Simulation summary

PET-OMat-S (machine-learned potential) predicts that FePtMn6 (space group P-6m2) has a Hill-averaged shear modulus G<sub>H</sub> of 109.6 GPa, a modulus of elasticity (Hill average) of 233.2 GPa, an elastic tensor component C<sub>11</sub> of 286.6 GPa, an elastic tensor component C<sub>12</sub> of 61.87 GPa, an elastic tensor component C<sub>13</sub> of -5.36 GPa and an elastic tensor component C<sub>33</sub> of 173.2 GPa.

DFT (r2SCAN) gives tetragonal Ga1 Li1 Se4 Zn2 (space group I-42m) a Hill-averaged shear modulus G<sub>H</sub> of 25.10 GPa, a modulus of elasticity (Hill average) of 64.96 GPa, an elastic tensor component C<sub>11</sub> of 73.11 GPa, an elastic tensor component C<sub>12</sub> of 39.40 GPa, an elastic tensor component C<sub>13</sub> of 43.50 GPa and an elastic tensor component C<sub>33</sub> of 74.81 GPa.